r2SCAN+U run on Cl6GaTlU [#163] finished: absolute local spin moment on U including SOC = 1.78 μB, total ms (with SOC) = 1.90 μB per formula unit